amorphous SiO2 with 4.1 OH per nm², band of the bend of OH bonded to Si (the highest in wavenumber of 3 such; one mode per cell) at the reacting site before the step O-H* + O-Hf(OH)3* → (O)2Hf(OH)2* + H2O (earlier: HfCl4 binds at O-H and loses Cl as HCl, then H2O replaces the grafted group's Cl with OH, releasing HCl (three times)), 1.5 nm² cell | GGA-PBEsol (remark: not checked against measurements; one small patch, and a learned potential made the glass; rough, from few k-points) | integrated IR absorption intensity per cell, summed over both in-plane polarisations 39 km/mol